PBEsol run on SnS, sheet finished: electron affinity χ = 3.17 eV
PBE+D3 run on ZnO, sheet, +0.75% biaxial strain in its plane finished: electron affinity χ = 3.43 eV